PBE+D3(BJ) gives TaWS$_4$ (#12) a mean spacing of the layers of 5.985 Å. PBE+D3(BJ) gives YCBr (#12) a mean spacing of the layers of 9.743 Å. PBE+D3(BJ) gives Ga$_3$Se$_2$S (#8) a mean spacing of the layers of 7.890 Å. PBE+D3(BJ) predicts that ordered PtS$_{0.5}$Se$_{1.5}$ (#10) has a mean spacing of the layers of 9.598 Å.